DFT results

Calculations on Li2NiO3 (space group C2/m, monoclinic) with PET-OMat-S (machine-learned potential) yield an average volume per atom of 8.1 Å^3/atom.
Calculations on Zr2V2C3N (space group C2/m, monoclinic) with DFT (PBEsol) yield an average volume per atom of 10.5 Å^3/atom.